rhombohedral ZnInGaO4 (IGZO) (R3m), substitutional P impurity at the Zn site, ordered model, q = +3, n_def = 1×10²⁰ cm⁻³, T = 300 K, BTE-RTA without phonon-carrier scattering / HSE06 (partly with r2SCAN force constants) + T-matrix and Boltzmann transport (remark: the same calculation in r2SCAN missed its lab check on dopants that give free carriers; the defect's scattering is probably a little low; the real, disordered material conducts heat much less well) / upper cutoff frequency for 50% of the cumulative phonon thermal conductivity 1.3 THz / MFP below which phonons contribute 50% of the lattice thermal conductivity 290 nm
4H-carborundum, substitutional Ag impurity at the C site, 4H polytype, C(h) site, q = +3, no phonon-carrier scattering, defect concentration 1×10²⁰ cm⁻³, T = 300 K, RTA / r2SCAN + T-matrix and Boltzmann transport (remark: this method missed its lab check on dopants that give free carriers; the defect's scattering is probably a little low) / upper cutoff frequency for 50% of the cumulative phonon thermal conductivity 4.8 THz / MFP below which phonons contribute 50% of the lattice thermal conductivity 280 nm
MgO (magnesium monoxide), interstitial H atom, q = +1, defect density 1×10²⁰ cm⁻³, RTA at 300 K, without phonon-carrier scattering / r2SCAN + T-matrix and Boltzmann transport (remark: this method missed its lab check on dopants that give free carriers; the defect's scattering is probably a little low) / upper cutoff frequency for 50% of the cumulative phonon thermal conductivity 6.2 THz / MFP below which phonons contribute 50% of the lattice thermal conductivity 28 nm
beta-Si3N4 (P63/m), Li on Si's site, charge -3, no free-carrier scattering, 1e20 defects/cm³, 300 K, relaxation-time approximation / HSE06 (partly with r2SCAN force constants) + T-matrix and Boltzmann transport (remark: the same calculation in r2SCAN missed its lab check on dopants that give free carriers; the defect's scattering is probably a little low; this method makes the pure crystal's conductivity far too high) / upper cutoff frequency for 50% of the cumulative phonon thermal conductivity 3.4 THz / MFP below which phonons contribute 50% of the lattice thermal conductivity 430 nm
zinc-blende InAs (F-43m), interstitial Si, charge +2, no free-carrier scattering, 1e20 defects/cm³, 300 K, relaxation-time approximation / PBEsol (partly with r2SCAN force constants) + T-matrix and Boltzmann transport (remark: the same calculation in r2SCAN missed its lab check on dopants that give free carriers; the defect's scattering is probably a little low; the host's gap nearly or wholly closes in this functional) / upper cutoff frequency for 50% of the cumulative phonon thermal conductivity 0.85 THz / MFP below which phonons contribute 50% of the lattice thermal conductivity 430 nm
AlN (aluminium nitride), substitutional Bi impurity at the Al site, charge state 0, defect concentration 1×10²⁰ cm⁻³, T = 300 K, within the RTA / PBEsol (partly with r2SCAN force constants) + T-matrix and Boltzmann transport (remark: the same calculation in r2SCAN missed its lab check) / upper cutoff frequency for 50% of the cumulative phonon thermal conductivity 6.9 THz / MFP below which phonons contribute 50% of the lattice thermal conductivity 44 nm
zinc-blende GeSi (F-43m), substitutional Bi impurity at the Ge site, ordered model, q = +1, n_def = 1×10²⁰ cm⁻³, T = 300 K, BTE-RTA without phonon-carrier scattering / HSE06 (partly with r2SCAN force constants) + T-matrix and Boltzmann transport (remark: the same calculation in r2SCAN missed its lab check on dopants that give free carriers; the real, disordered material conducts heat much less well) / upper cutoff frequency for 50% of the cumulative phonon thermal conductivity 1.6 THz / MFP below which phonons contribute 50% of the lattice thermal conductivity 190 nm
diamond (carbon), interstitial Mn atom, q = +1, defect density 1×10²⁰ cm⁻³, RTA at 300 K, without phonon-carrier scattering / r2SCAN + T-matrix and Boltzmann transport (remark: this method missed its lab check on dopants that give free carriers; rough, as a distortion around the defect is nearly unstable) / upper cutoff frequency for 50% of the cumulative phonon thermal conductivity 3.7 THz / MFP below which phonons contribute 50% of the lattice thermal conductivity 730 nm
GaAs (gallium monoarsenide), substitutional Cl impurity at the As site, neutral charge state, relaxed off-site Cl, defect density 1e20 cm^-3, relaxation time approximation at 300 K / HSE06 (partly with r2SCAN force constants) + T-matrix and Boltzmann transport (remark: the same calculation in r2SCAN missed its lab check; rough, as an atom is too loosely held to be harmonic) / upper cutoff frequency for 50% of the cumulative phonon thermal conductivity 2.1 THz / MFP below which phonons contribute 50% of the lattice thermal conductivity 38 nm
zinc-blende boron nitride, substitutional H impurity at the N site, q = +2, defect density 1×10²⁰ cm⁻³, RTA at 300 K, without phonon-carrier scattering / r2SCAN + T-matrix and Boltzmann transport (remark: this method missed its lab check on dopants that give free carriers; the defect's scattering is probably a little low) / upper cutoff frequency for 50% of the cumulative phonon thermal conductivity 6.1 THz / MFP below which phonons contribute 50% of the lattice thermal conductivity 450 nm
wurtzite GaN (P63mc), Zn on Ga's site, charge -1, no free-carrier scattering, 1e20 defects/cm³, 300 K, relaxation-time approximation / PBEsol (partly with r2SCAN force constants) + T-matrix and Boltzmann transport (remark: the same calculation in r2SCAN missed its lab check on dopants that give free carriers; the defect's scattering is probably a little low) / upper cutoff frequency for 50% of the cumulative phonon thermal conductivity 2.7 THz / MFP below which phonons contribute 50% of the lattice thermal conductivity 560 nm
InP (indium monophosphide), substitutional H impurity at the P site, q = 0, H displaced into an interstitial–vacancy-like geometry, n_def = 1 × 10²⁰ cm⁻³, T = 300 K, BTE-RTA / PBEsol (partly with r2SCAN force constants) + T-matrix and Boltzmann transport (remark: the same calculation in r2SCAN missed its lab check) / upper cutoff frequency for 50% of the cumulative phonon thermal conductivity 0.76 THz / MFP below which phonons contribute 50% of the lattice thermal conductivity 590 nm
Si (elemental silicon), Au substitutional, q = -1, defect density 1×10²⁰ cm⁻³, RTA at 300 K, without phonon-carrier scattering / HSE06 (partly with r2SCAN force constants) + T-matrix and Boltzmann transport (remark: the same calculation in r2SCAN missed its lab check on dopants that give free carriers; rough, as its electronic state depends on the k-points; the force constants are rough) / upper cutoff frequency for 50% of the cumulative phonon thermal conductivity 3.6 THz / MFP below which phonons contribute 50% of the lattice thermal conductivity 57 nm
cubic boron monoarsenide (F-43m), substitutional Al impurity at the B site, charge state 0, defect concentration 1×10²⁰ cm⁻³, T = 300 K, within the RTA / HSE06 (partly with r2SCAN force constants) + T-matrix and Boltzmann transport (remark: the same calculation in r2SCAN missed its lab check) / upper cutoff frequency for 50% of the cumulative phonon thermal conductivity 3.3 THz / MFP below which phonons contribute 50% of the lattice thermal conductivity 280 nm
alpha-aluminum(III) oxide, substitutional Ge impurity at the Al site, q = -1, defect density 1×10²⁰ cm⁻³, RTA at 300 K, without phonon-carrier scattering / r2SCAN + T-matrix and Boltzmann transport (remark: this method missed its lab check on dopants that give free carriers; the defect's scattering is probably a little low) / upper cutoff frequency for 50% of the cumulative phonon thermal conductivity 4.2 THz / MFP below which phonons contribute 50% of the lattice thermal conductivity 45 nm
β-Ga2O3 (C2/m), S on O's site, threefold (two octahedral Ga neighbors) O site, neutral, 1e20 defects/cm³, 300 K, relaxation-time approximation / HSE06 (partly with r2SCAN force constants) + T-matrix and Boltzmann transport (remark: the same calculation in r2SCAN missed its lab check) / upper cutoff frequency for 50% of the cumulative phonon thermal conductivity 2.2 THz / MFP below which phonons contribute 50% of the lattice thermal conductivity 78 nm
cubic diindium trioxide, substitutional Cu impurity at the In site, S6-symmetric In site, neutral, 2 unpaired electrons, 1e20 defects/cm³, 300 K, relaxation-time approximation / PBEsol (partly with r2SCAN force constants) + T-matrix and Boltzmann transport (remark: the same calculation in r2SCAN missed its lab check; leaves out scattering by the defect's spin or reorientation) / upper cutoff frequency for 50% of the cumulative phonon thermal conductivity 1.5 THz / MFP below which phonons contribute 50% of the lattice thermal conductivity 120 nm